Computed values

Q: What does ωB97M-V/C-PCM//B3LYP-D4 give for the aqueous cleavage of the Ge-Si bond of Ge(OH)2-Si on an edge of a ten-atom cage cut from silicon and capped with H, as on a (100) face, with Si elsewhere (a cluster model of SiGe) by HF2⁻ (3 additional explicit water molecules, 1 M etchant, associative mechanism) (remark: this method missed its lab check)?
A: The Gibbs energy of the reactant complex relative to the separated reactants (25 °C) is 13.4 kJ/mol, the Gibbs energy of the first transition state relative to the separated reactants (Ge-F forms, 25 °C) is 46.3 kJ/mol, the Gibbs energy of the first intermediate relative to the separated reactants (adduct, 25 °C) is 31.4 kJ/mol, the Gibbs energy of the second transition state relative to the separated reactants (Ge-Si breaks, 25 °C) is 97.1 kJ/mol, the Gibbs energy of the second intermediate relative to the separated reactants (with the bond broken and a new group on the center, 25 °C) is 94.5 kJ/mol and the Gibbs energy of the third transition state relative to the separated reactants (3 H transfers, 25 °C) is 119.3 kJ/mol.

Task: estimate the PBE0-D3(BJ)/SMD//B3LYP-D4 result for the aqueous oxidation of the Ge-H bond of Ge(GeH3)3-H (a cluster model of germanium) by peracetic acid with HF (+3 explicit H2O, [preassociated etchant] = 1 M, one-step oxidation) (remark: this method missed its lab check).
Answer: Gibbs energy of the reactant complex relative to the separated reactants (25 °C) 17.6 kJ/mol, Gibbs energy of the transition state relative to the separated reactants (Ge-O forms, H-O forms, Ge-H breaks and O-O breaks, 25 °C) 86.9 kJ/mol and Gibbs energy of the product complex relative to the separated reactants (25 °C) -342.5 kJ/mol